First-principles data

| Formula | Symmetry | System | Method | Remark | Result |
|---|---|---|---|---|---|
| cod adlayer on Ir(100) | - | 1.86 nm² cell, cod: 1,5-cyclooctadiene | rev-vdW-DF2 | a forced packing, past saturation | work function of the adsorbate-covered surface at 3.8 per nm² 4.17 eV; average Bader charge per adsorbate at a coverage of 3.8 nm⁻² -0.18 e; work function of the adsorbate-covered surface at 4.3 per nm² 4.02 eV; average Bader charge per adsorbate at a coverage of 4.3 nm⁻² -0.18 e |
| orthorhombic TiSi<sub>2</sub> | Fddd, #70 | freestanding 1.24 nm (010) film, with a the shortest axis and c the longest, 18 atomic layers, both faces Si-terminated and cut 0.72 Å above the next Ti layer, with 4.9 N atoms/nm² adsorbed in an ordered layer on the top face | r2SCAN | this method missed its lab check on elements' work functions; partly reconstructed from the ideal cut | work function Φ averaged over both faces 5.09 eV |
| cubic AuAl<sub>2</sub> | Fm-3m, #225 | freestanding nanowire (growth direction [100], diameter 1.17 nm), 36 atoms per repeat, as Al24Au12 | r2SCAN | this method missed its lab check on elements' work functions; partly reconstructed from the ideal cut | workfunction ϕ 4.51 eV |
| Al3Ir | P63/mmc | free-standing 0.77 nm thick (0001) film, 6 atomic layers, both faces Al-terminated and cut 1.32 Å above the next Al/Ir layer | PBEsol on rescaled r2SCAN geometries | this method missed its lab check on elements' work functions | workfunction ϕ 3.65 eV |
| cubic OsSi | Pm-3m, #221 | freestanding 0.62 nm (110) film, 3 atomic layers | r2SCAN | this method missed its lab check on elements' work functions | workfunction ϕ 5.05 eV |
| tetragonal CuAl<sub>2</sub> | I4/mcm, #140 | freestanding 1.12 nm (101) film, 18 atomic layers, both faces Al-terminated and cut 0.34 Å above the next Cu layer, with 4.3 F atoms/nm² adsorbed in an ordered layer on the top face | r2SCAN | this method missed its lab check on elements' work functions | work function Φ averaged over both faces 5.06 eV |
| cubic ScAl | Pm-3m, #221 | freestanding 1.18 nm (100) film, 7 atomic layers, both faces Al-terminated | r2SCAN | this method missed its lab check on elements' work functions | workfunction ϕ 3.86 eV |
| HfN | Fm-3m | free-standing 0.39 nm thick (111) film, 3 atomic layers, both faces Hf-terminated | r2SCAN | this method missed its lab check on elements' work functions; magnetic here, unlike the bulk, perhaps spuriously | workfunction ϕ 4.67 eV |
| Cu(100) + 7.9 S/nm² (adsorbed on the bare surface) | - | 1.01 nm² cell | RPBE//r2SCAN+rVV10 | r2SCAN+rVV10 missed its lab check on level shifts | vacuum level relative to the Fermi level 5.52 eV; work function shift with respect to the unmodified surface 1.18 eV |
| Mo(100) + 20.2 H/nm² (adsorbed on the bare surface) | - | 0.79 nm² cell | RPBE//r2SCAN+rVV10 | r2SCAN+rVV10 missed its lab check on level shifts; r2SCAN+rVV10's magnetism here may be an artefact | vacuum level relative to the Fermi level 5.17 eV; work function shift with respect to the unmodified surface 1.26 eV |
| orthorhombic Cu<sub>3</sub>Al | Pmmn, #59 | freestanding 1.16 nm (010) film, with the a axis shorter than b, 9 atomic layers, both faces Al/Cu-terminated | PBEsol on rescaled r2SCAN geometries | this method missed its lab check on elements' work functions | workfunction ϕ 4.31 eV |
| tetragonal Al<sub>3</sub>Hf | I4/mmm, #139 | freestanding 0.66 nm (001) film, D022 structure, 3 atomic layers, both faces Al-terminated | r2SCAN | this method missed its lab check on elements' work functions | workfunction ϕ 4.31 eV |